Calculated properties

Within RPBE//rev-vdW-DF2, the elementary step HCOOH* → CHOH* + O* on the Rh(111) surface precovered by 2.5 Me-amd nm⁻² (1.57 nm² cell, Me-amd: N,N'-dimethylacetamidinate) (remark: the barrier may be too high, as the path starts above the reactants' lowest state; the clean surface's value is doubtful; the clean surface's cell may differ in width) is found to have a change in transition-state energy from the clean surface, with both energies relative to the gas of 0.22 eV.